Calculations on the aqueous conversion of [Sn(C2H3O2)2(OH)2(H2O)2] (octahedral, singlet, ligand bound by 2 carboxyl O) to [Sn(C2H3O2)2(OH)2(H2O)] (octahedral, singlet, ligand bound by 3 carboxyl O) (balanced by liquid water; ligand, in any protonation state: acetate) with r2SCAN-D4/SMD//B3LYP-D4 with no outer waters (remark: not checked against measurements) yield a standard Gibbs energy change at 25 °C of -1.5 kJ/mol. With LC-ωPBE-D3(BJ)/SMD//B3LYP-D4 with no outer waters, we obtain for the aqueous conversion of [TeO(C2HO4)2(OH)3]⁻ (octahedral, singlet, ligand bound by 2 carboxyl O, protonated at carboxyl O ×2) to [TeO(C2O4)2(OH)]⁻ (octahedral, singlet, ligand bound by 4 carboxyl O) (balanced by liquid water; ligand, in any protonation state: oxalate) (remark: not checked against measurements) a standard Gibbs energy change at 25 °C of -35.6 kJ/mol. Calculations on the aqueous conversion of [Ti(H2PO4)(H3PO4)(OH)(H2O)3]²⁺ (octahedral, singlet, ligand bound by 2 phosphoryl O, protonated at phosphoryl O ×5) to [Ti(H3PO4)2(OH)2(H2O)2]²⁺ (octahedral, singlet, ligand bound by 2 phosphoryl O, protonated at phosphoryl O ×6) (balanced by liquid water; ligand, in any protonation state: phosphate) with r2SCAN-D4/SMD//B3LYP-D4 with no outer waters (remark: not checked against measurements) yield a standard Gibbs energy change at 25 °C of 16.2 kJ/mol. With PBE0-D3(BJ)/SMD//B3LYP-D4 with no outer waters, we obtain for the aqueous conversion of [Ti(C6H4O2)2(OH)(H2O)]⁻ (distorted octahedral, singlet, ligand bound by 4 phenolic O) to [Ti(C6H4O2)(C6H5O2)(OH)2(H2O)]⁻ (octahedral, singlet, ligand bound by 3 phenolic O, protonated at phenolic O) (balanced by liquid water; ligand, in any protonation state: catecholate) (remark: not checked against measurements) a standard Gibbs energy change at 25 °C of 13.3 kJ/mol.